formula & space group & system & method & remark & result \\
\hline
amorphous InZnO_x (In/Zn = 1/3) & - & In atom (bonded to 6 O; 3.23 Å from the defect) at an O vacancy holding two H (charge 0; as two H on metals; the missing O was bonded to 1 In and 3 Zn; nearest metals In at 2.0 Å, Zn at 2.1 Å, Zn at 2.1 Å, Zn at 2.3 Å and In at 3.3 Å) & r2SCAN & such values missed their lab check, which had only other elements; a learned potential made the glass & ¹¹⁵In C_Q 192 MHz; quadrupole asymmetry parameter η 0.77 \\
Pca2_1 ZrO2 (001) slab in vacuum (6 cation layers) & - & polarization along c, 1×2 cell, OH⁻-capped positive face and H⁺-capped negative face with 2 of each per cell, 1 Y replacing Zr with 1 extra H on interstitial sites per 53 Å² cell, dopants in the outermost cation layer of the H⁺-capped face & r²SCAN+rVV10 & not checked against measurements & ⟨ECoN⟩ of Y 5.3; average Y bond length 2.256 Å; average Bader effective charge of Y 2.25 e; shortest interatomic distance between Y and H 3.02 Å; average change in bond vectors far from the dopants 0.01 Å \\
bond scission in Co(CO)3(NO)* to give Co(CO)3* and NO* on Si-terminated CoSi2(111) with a pre-existing H adlayer of 8.1 atoms per nm² & - & 1.12 nm² surface supercell & harmonic transition-state theory on rev-vdW-DF2 & this method missed its lab check on clean surfaces' barriers; the layer rearranges into a lower form than its reference; counts from the reactant's rearranged layer; the top may be too high, as its layer is in a higher form than the reactant's; DFT didn't follow the whole path; may be too fast, as any rise to the separated fragments isn't counted & log10(k1/s⁻¹), forward step, T = 200 °C 8.2; log10(k1/s⁻¹), forward step, T = 300 °C 8.7; log10(k1/s⁻¹), forward step, T = 400 °C 9.1 \\
amorphous InGaO_x (In/Ga = 1/1) & - & O atom (of a hydroxyl; neighbours Ga at 1.83 Å (which has 4 O), In at 2.16 Å (6 O), In at 2.26 Å (7 O); H at 1.110 Å; 1.11 Å from the defect) at interstitial H (charge +1; as a hydroxyl; nearest metals Ga at 2.4 Å, Ga at 2.5 Å, In at 2.6 Å, In at 2.6 Å and In at 2.7 Å), broadened by 1 eV, energy scale aligned to the experimental peak of ZnO & LAK with a full core hole on r²SCAN geometries & such values missed their lab check; a learned potential made the glass & oxygen K-edge XAS onset (0.25 Mb cross-section threshold) 533.52 eV; absorption-weighted mean photon energy ⟨E⟩ at the O K edge from 528 to 548 eV 540.05 eV; energy position of peak 1 of 2 in the O K-edge X-ray absorption near-edge structure 535.1 eV; absorption peak position E_peak at the O K edge (peak 2 of 2) 541.2 eV \\
monoclinic hafnium oxide & P21/c & (Si_{Hf} + Va_{O}) complex, O site with Hf coordination number 3 and average bond distance 2.08 Å, supercell moment 1 μB for charge -1, 0 μB for charge -2 & DD-r²SCAN & the host also self-traps holes; such values missed their lab check & vertical PL energy, valence band hole captured by the defect at q = -2 4.98 eV \\
diamond cubic Si & Fd-3m & Au on Si's site next to Ge on Si's site, net spin 3 μB at charge 0 and 2 μB at charge -1, in a metastable form at charge -1 & HSE06 & the spin is unsure; the pair isn't bound at some charges; from an extrapolated curve; such barriers missed their lab check, and real ones can be far lower & classical barrier for electron capture at charge state 0 (configuration-coordinate diagram) 0.11 eV; classical barrier for hole capture at charge state -1 (configuration-coordinate diagram) 0.65 eV \\
clean Cu(100) + 7.9 Cl/nm² & - & recoil ejection of CuCl from the surface, CuCl kicked as a unit along the outward surface normal, shared ligands included, bound by 8 Cu-Cu, 1 Cu-Cl and 3 Cl-Cu bonds, Cu 1.66 Å below the topmost atom, 1.01 nm² supercell, T = 0 K, one 6.533 eV recoil trajectory & r²SCAN molecular dynamics & - & displacement of the most displaced slab atom as the departing CuCl clears the surface 2.83 Å \\
isolated slab with 6 metal-atom layers built from bulk P21/c ZrO2 in the (001) orientation & - & Zn-doped on Zr sites in a 2×1 cell, 1 Zn and 1 O vacancy per 54 Å² cell, bare, dopants in the middle layers & one-shot HSE06 on r²SCAN+rVV10 orbitals and geometries & not checked against measurements; the doped film is only metastable; the k-mesh can miss a band edge & ionization potential (IP) at the face with the higher vacuum level 8.87 eV; ionisation energy I measured to the lower of the slab's two vacuum levels 8.64 eV; electron affinity Eea of the termination with the higher vacuum energy 3.69 eV; electron affinity χ at the face with the lower vacuum level 3.47 eV; calculated electronic band gap (counting any surface states) 5.17 eV \\
interstitial F in amorphous Ga2O3 & - & mean over sites & HSE06 + transition-state theory with r²SCAN prefactors & a learned potential made the glass; not checked against measurements; a lower hop is often missed; one hop doesn't show how mobile it is & log10 of the F jump frequency per second via the lowest-barrier path, q = -1, at 100 °C -0.4; log10 of the F jump frequency per second via the lowest-barrier path, q = -1, at 250 °C 3.4; log10 of the F jump frequency per second via the lowest-barrier path, q = -1, at 400 °C 5.5 \\
OH⁻ attack on a SiF3-OSi(OH)3 cluster representing SiO2 with Si–O bond rupture in aqueous medium & - & +1 explicit H2O, [etchant] = 1 M, associative route & LC-ωPBE-D3(BJ)/SMD//B3LYP-D4 & this method missed its lab check; with so few waters the separated reactants lie too high, so the etchant seems too reactive & reactant-complex free energy at 25 °C, referenced to the free reactants -37.9 kJ/mol; ΔG‡(TS1) vs. separated reactants (Si–O formation + H transfer, 25 °C) -31.4 kJ/mol; free-energy difference at 25 °C (first intermediate, an adduct, minus separated reactants) -112.6 kJ/mol; ΔG(separated reactants → transition state 2) for forming the Si–O bond at 25 °C -80.9 kJ/mol; ΔG of the second intermediate vs. separated reactants (adduct, 25 °C) -79.8 kJ/mol; Gibbs energy of the third activated complex (breaking of the Si-O bond and transfer of H) minus that of the separated reactants at 25 °C -25.8 kJ/mol \\
SiH3SiH2 adsorbed on the Mo(110) surface with 2.3 preadsorbed acetylacetonate ligands per nm² & - & 1.75 nm² cell, acac: acetylacetonate & rev-vdW-DF2 & an adsorbed state may be short-lived; the layer has a lower arrangement that the search missed & shortest Si-Mo distance (adsorbate Si, surface Mo) 2.50 Å; shortest H-Mo distance (adsorbate H, surface Mo) 1.85 Å; longest silicon-hydrogen bond length in the adsorbate 1.75 Å; d_Si–Si of the adsorbed species 2.35 Å \\
zinc-blende indium phosphide & F-43m & (Mg_{In} + Se_{P}) complex, charge 0, atom: In with 3 P at 2.54 Å and 1 Se at 2.70 Å, 2.7 Å from the defect & r²SCAN ΔSCF & such values missed their lab check, which had only other elements; one k-point can split like atoms by about 0.3 eV & In 3d core-level binding energy shift from the defect-free crystal 0.31 eV; initial-state In 3d binding-energy shift with respect to the pristine crystal 0.27 eV; final-state contribution to the In 3d core-level shift relative to the perfect crystal 0.04 eV \\
CuInP2S6-type monolayer of AgBiP2Se6 in its polar form & - & the polar form is taken with its dipole pointing up, in an applied vertical field D/ε0, positive upward, atoms held fixed, steps are vacuum above minus below, without the applied field's own drop & r²SCAN+rVV10 & not checked against measurements & step in electrostatic potential at an applied E-field of 2 V nm⁻¹ 1192.8 mV \\
hydroxylated h-La2O3(0001) slab carrying 10.0 OH groups per nm² & - & band of the bend of OH bonded to Hf and La (mixed with the bend of OH bonded to three La; one mode per cell) at the reacting site after the step O-HfCl3* + H2O → O-HfCl2(OH)* + HCl (earlier: HfCl4 binds at O-H and loses Cl as HCl), 1.2 nm² supercell & PBEsol & such values missed their lab check in r2SCAN+rVV10; one of several forms of this termination; the product may have lower forms; less sure, as it couples to atoms that were held & harmonic normal-mode frequency 629 1/cm \\
trigonal lithium niobate & - & Ag_{Li} & HSE06 & a less sure level; less sure for a partly filled d or f shell; a charge may not be stable; the host's gap is unsure & (4+/3+) CTL above the VBM 0.99 eV; (4+/3+) CTL below the CBM 4.14 eV; (3+/2+) CTL above the VBM 1.08 eV; (3+/2+) CTL below the CBM 4.05 eV; (2+/+) CTL above the VBM 1.57 eV; (2+/+) CTL below the CBM 3.56 eV \\
ordered Hf0.5Zr0.5O2 & Pc & (C_{O} + Sr_{Hf}) complex, polar orthorhombic phase, Hf and Zr in alternate (001) planes, charge -1, at a 3-fold site of O, C1 symmetry, local vibrational mode: the 2nd highest of 2, an asymmetric Hf-C-Zr stretch & r2SCAN & may lie within the host's longitudinal optical band & fraction of the mode's kinetic energy localized on the defect's C atom 0.66; fractional contribution to the mode kinetic energy from a Zr neighbour 2.17 Å away from the C of the defect 0.02 \\